Task: estimate the HSE06-D3(BJ)//r²SCAN+rVV10 with a CCSD(T) cluster correction result for the reaction O-BF2* + H2O → O-BF(OH)* + HF (co-reactant's ligand exchange; following O-H* + BF3 → O-BF2* + HF; the grafted B is bonded to one O of the surface) on OH-terminated α-cristobalite SiO₂(101) with 4.9 OH nm⁻² as single silanols (1.63 nm² cell) (remark: r2SCAN+rVV10 missed its lab check on barriers).
Answer: intrinsic activation energy (adsorbed state to transition state) 0.89 eV, transition-state energy relative to the separated reactants 0.03 eV, reverse barrier from the adsorbed products 0.41 eV and largest energy rise from any state to any later state along the reaction coordinate, including product desorption 0.89 eV

Q: What does RPBE//r²SCAN+rVV10 give for the etch step (*Ge)2(*SiH)Ge• + HCl(g) → (*Ge)2(*SiH)GeCl + H(g) (the dangling bond taking Cl from HCl) on (100)-oriented Si₀.₅Ge₀.₅ with a 2×1 surface whose dimer atoms each carry one H (1.22 nm² cell) (remark: r2SCAN+rVV10 missed its lab check on barriers; one random arrangement of the alloy; semilocal DFT tends to lower or remove radicals' barriers)?
A: The barrier height ΔE‡ above the adsorbed pre-reaction complex is 1.07 eV, the transition-state energy relative to the separated reactants is 1.15 eV, the reverse barrier from the adsorbed products is 0.06 eV and the overall activation barrier including desorption (largest uphill energy difference from any state to a later one) is 1.15 eV.

Task: estimate the r²SCAN+rVV10 result for the reaction TiCl4 → TiCl3* + Cl* (dissociative adsorption) on bare MgO(100) surface (1.41 nm² cell) (remark: this method missed its lab check on barriers; the saddle covers only part of the step).
Answer: ΔE‡ (from the adsorbed state) 0.96 eV and transition-state energy relative to the separated reactants -1.35 eV

Task: estimate the PBE0-D3(BJ) on r²SCAN+rVV10 geometries result for the reaction Ca-O + NH3 → Ca-NH2 + H-O of one molecule with one Ca-O bond in amorphous CaMgSi2O6 (at one 2.41 Å bond picked as typical, with the attacked Ca bonded to 7 O, and the leaving O to 1 Si and 3 Ca at angles of 98°, 101° and 161° to the bond) (remark: barely checked against measurements; a learned potential made the glass; other bonds change too; probably about 0.2 eV too low, to judge by coupled cluster on molecules; the search is unsure in glasses with a metal; the attacked bond doesn't fully break).
Answer: activation energy Ea from the lowest-energy pre-reaction state at the bond 1.48 eV

Q: What does r²SCAN+rVV10 give for the etch step F(g) → F (on its neighbour Si), with the surface's Si-Si parted (the first reaction of F• near the Si-Si dimer bond of (*O)(*Si)(*SiF)SiF; O inserted in one of its back bonds) on Si(100)-(2×1):F with one F on each dimer atom (1.18 nm² cell) (remark: this method missed its lab check on barriers; another bond may react more easily; no saddle was found; semilocal DFT tends to lower or remove radicals' barriers)?
A: The barrier height measured from the initial state of the reaction path is 0.00 eV.

Q: What does HSE06-D3(BJ)//r²SCAN+rVV10 give for the etch step (*N)SiF3 + H2O(g) → *NH + SiF3(OH)(g) (H2O breaking the last Si-N back bond; once the site has reacted with 2 HF) on β-Si3N4(0001) with 6.0 F and 6.0 NH per nm² (1.50 nm² cell) (remark: r2SCAN+rVV10 missed its lab check on barriers)?
A: The barrier height ΔE‡ above the adsorbed pre-reaction complex is 1.52 eV, the transition-state energy relative to the separated reactants is 1.07 eV and the reverse barrier from the adsorbed products is 1.78 eV.

Q: What does r²SCAN+rVV10 give for the ligand transfer F* + SiCl(CH3)3 → Cl* + SiF(CH3)3, which hands Cl to a top In atom (originally bonded to 6 F) on (011̄2) surface of InF₃ (1.17 nm² cell) (remark: this method missed its lab check on barriers)?
A: The barrier height measured from the adsorbed state is 0.29 eV, the transition-state energy relative to the separated reactants is -0.20 eV and the reverse barrier from the adsorbed products is 1.09 eV.

Q: What does RPBE//r²SCAN+rVV10 give for the reaction N-H* + Ti(OiPr)4 → N-Ti(OiPr)3* + iPrOH (first ligand exchange) on NH-terminated TiN(111) with NH at every N site of the next layer (0.93 nm² cell) (remark: r2SCAN+rVV10 missed its lab check on barriers; a higher saddle may lie on the way; crowded by its periodic images)?
A: The ΔE‡ (from the adsorbed state) is 2.06 eV, the transition-state energy relative to the separated reactants is 2.69 eV and the reverse barrier from the adsorbed products is 0.04 eV.

Q: What does ωB97M-V//r²SCAN+rVV10 give for the reaction O-H* + Ga2Cl6 → O-Ga2Cl5* + HCl (first ligand exchange) on hydroxylated α-Al₂O₃ substrate, (0001) face, bridging OH site density 15.3 nm⁻² (1.37 nm² cell) (remark: r2SCAN+rVV10 missed its lab check on barriers; a barrierless path may exist; a higher saddle may lie on the way)?
A: The ΔE‡ (from the adsorbed state) is 1.30 eV and the transition-state energy relative to the separated reactants is -1.21 eV.

Task: estimate the rev-vdW-DF2//r²SCAN+rVV10 result for the etch step (*Ge)GeCl3 + H(g) → *Ge• + GeHCl3(g) (H• breaking the last Ge-Ge back bond) on Ge(111) terminated with one H per outermost Ge atom (1.25 nm² cell) (remark: r2SCAN+rVV10 missed its lab check on barriers; its electronic state is in doubt; semilocal DFT tends to lower or remove radicals' barriers).
Answer: ΔE‡ from an intermediate 0.12 eV, transition-state energy relative to the separated reactants 0.04 eV, reverse barrier from the adsorbed products 1.36 eV and maximum energy climb along the path through desorption, from any state to a later one 0.27 eV

Task: estimate the HSE06-D3(BJ)//r²SCAN+rVV10 result for the ligand transfer Cl* + H(Me2amd) → Me2amd* + HCl (Me2amd = N,N'-dimethylacetamidinate), which hands Me2amd to a top Ga atom (originally bonded to 3 N and 2 Cl) on GaN(0001), with three Cl for every four top Ga atoms (1.05 nm² cell) (remark: r2SCAN+rVV10 missed its lab check on barriers; a higher saddle may lie on the way; a lower path may exist; the polar slab has an unscreened field; the saddle may be that of another motion).
Answer: barrier height measured from the adsorbed state 1.55 eV, transition-state energy relative to the separated reactants 1.05 eV and Ea,reverse relative to an intermediate 1.00 eV

Task: estimate the rev-vdW-DF2//r²SCAN+rVV10 result for the reaction O-InEt2* + H2O → O-InEt(OH)* + C2H6 (co-reactant's ligand exchange; following O-H* + InEt3 → O-InEt2* + C2H6; the grafted In is bonded to two O of the surface) on a-InGaZnO₄ (6.9 OH/nm²) (1.16 nm² cell) (remark: r2SCAN+rVV10 missed its lab check on barriers; one patch of a glass that a learned potential made; other bonds change too; the barrier may be largely the molecule's release from another site).
Answer: intrinsic activation energy (adsorbed state to transition state) 1.34 eV, transition-state energy relative to the separated reactants 0.55 eV and reverse barrier from the adsorbed products 1.31 eV

Q: What does r²SCAN on r²SCAN+rVV10 geometries give for the reaction Zn-O + H2O → Zn-OH + H-O of one molecule with one Zn-O bond in amorphous ZnSnO3 (at one 1.98 Å bond picked for a low product, with the attacked Zn bonded to 5 O, and the leaving O to 2 Zn and 2 Sn at angles of 94°, 102° and 108° to the bond) (remark: barely checked against measurements; a learned potential made the glass; other bonds change too; probably about 0.2 eV too low, to judge by coupled cluster on molecules; the search is unsure in glasses with a metal; includes the molecule's move from another atom, where it may react more easily; the attacked bond doesn't fully break)?
A: The activation energy Ea from the lowest-energy pre-reaction state at the bond is 1.61 eV.

Q: What does r²SCAN+rVV10 give for the reaction PH3(g) → PH2* + H* (dissociative adsorption; PH2 goes to the Al atom and H to the N atom) at two top atoms that face each other across a trough (bare Al and bare N) on pristine AlN(101̄0) (1.23 nm² cell) (remark: this method missed its lab check on barriers)?
A: The intrinsic activation energy (adsorbed state to transition state) is 0.32 eV, the transition-state energy relative to the separated reactants is -0.84 eV and the reverse barrier is 1.01 eV.

Q: What does r²SCAN+rVV10 give for the etch step *YF3 + *O + HF(g) + H2O(g) → *YF3-F + *O-H + H2O(g) (HF splitting its H-F bond over YF3 and O, with H2O as the proton's relay) on fluorinated bixbyite Y₂O₃(111) at 9.3 F/nm² (1.94 nm² cell) (remark: not checked against measurements; the surface has many forms, and lower ones may exist)?
A: The barrier height ΔE‡ above the adsorbed pre-reaction complex is 0.92 eV, the transition-state energy relative to the separated reactants is -0.68 eV and the reverse barrier from the adsorbed products is 0.49 eV.

Q: What does HSE06-D3(BJ)//r²SCAN+rVV10 give for the etch step *AsH2 + *AsH → *As + AsH3(g) (AsH3 forming from AsH2 and a neighbouring AsH; once the site has reacted with 3 HBr) on bare (110) surface of In₀.₅Ga₀.₅As (1.46 nm² cell) (remark: not checked against measurements; a higher saddle may lie on the way; the alloy is an ordered stand-in; the initial surface may have a lower form)?
A: The activation energy is 1.99 eV.

Q: What does RPBE//r²SCAN+rVV10 give for the etch step *IrCl2 + *Cl → IrCl3(g) (the Ir is an adatom, and takes Cl from the terrace) on Ir(111) with 1.0×10¹⁴ cm⁻² Cl adsorbed on the terrace (1.02 nm² cell) (remark: not checked against measurements; a lower path may exist; a structure isn't fully relaxed; other bonds change too)?
A: The activation energy is 0.53 eV and the reverse barrier from the adsorbed products is 0.10 eV.

Task: estimate the ωB97M-V//r²SCAN+rVV10 result for the ligand transfer O* + Hhfac → O-H* + hfac*, which hands hfac to a top Ti atom (originally bonded to 5 O) on clean TiO₂(110) (rutile) (1.15 nm² cell) (remark: not checked against measurements; sensitive to the slab's thickness).
Answer: barrier height measured from the adsorbed state 0.27 eV, transition-state energy relative to the separated reactants -1.12 eV, reverse barrier 0.29 eV and overall barrier (largest rise from any state to a later one) 0.27 eV

Task: estimate the PBE0-D3(BJ) on r²SCAN+rVV10 geometries result for the reaction B-C + CH3OH → B-OCH3 + H-C of one molecule with one B-C bond in non-crystalline SiBCN with 8 atom % H (represented by Si₂₈B₂₄N₅₄C₈H₁₀) (at the bond with the lowest transition state found) (remark: barely checked against measurements; the glass is a bond-switching model; this glass's gap and easiest reactions may be those of defects; probably about 0.2 eV too low, to judge by coupled cluster on molecules; the molecule may have easier ways to react).
Answer: activation energy Ea from the lowest-energy pre-reaction state at the bond 1.50 eV

Task: estimate the r²SCAN+rVV10 result for the etch step SF4(g) → F (on 1 W) + SF3 (on 1 O) (SF4 breaking its S-F bond) on adsorbate-free m-WO₃(001) (1.08 nm² cell) (remark: not checked against measurements; a higher saddle may lie on the way).
Answer: barrier height measured from the adsorbed state 1.31 eV, transition-state energy relative to the separated reactants 0.29 eV, reverse barrier 0.70 eV and overall barrier (largest rise from any state to a later one) 1.31 eV

Q: What does RPBE//r²SCAN+rVV10 give for the reaction InMe2* → InMe* + Me* (further dissociation; following InMe3 → InMe2* + Me*; the grafted In is bonded to two O of the surface) on bare wurtzite ZnO(10-10) (1.34 nm² cell) (remark: not checked against measurements)?
A: The activation energy is 0.36 eV.

Task: estimate the rev-vdW-DF2//r²SCAN+rVV10 result for the reaction BH3(g) → BH2* + H* (dissociative adsorption) at two bonded surface atoms (bare C and bare C) on otherwise hydrogen-terminated diamond(110) (1.07 nm² cell) (remark: r2SCAN+rVV10 missed its lab check on barriers).
Answer: ΔE‡ (from the adsorbed state) 0.09 eV, transition-state energy relative to the separated reactants -1.40 eV and reverse barrier 1.61 eV

Task: estimate the r²SCAN on r²SCAN+rVV10 geometries result for the reaction La-O + H2S → La-SH + H-O of one molecule with one La-O bond in non-crystalline La₂Si₂O₇ (at the bond with the lowest transition state found) (remark: barely checked against measurements; a learned potential made the glass; probably about 0.2 eV too low, to judge by coupled cluster on molecules; the search is unsure in glasses with a metal; the molecule may have easier ways to react; the attacked bond doesn't fully break).
Answer: activation energy Ea from the lowest-energy pre-reaction state at the bond 0.18 eV

Task: estimate the RPBE//r²SCAN+rVV10 result for the reaction SiH4(g) → SiH3* + H* (dissociative adsorption; SiH3 goes to the In atom and H to the N atom) at two top atoms that face each other across a trough (bare In and bare N) on clean (101̄0) surface of InN (1.61 nm² cell) (remark: r2SCAN+rVV10 missed its lab check on barriers; a lower path may exist).
Answer: ΔE‡ (from the adsorbed state) 0.52 eV, transition-state energy relative to the separated reactants 0.59 eV and overall energy barrier (largest rise from any state to a later one) 0.59 eV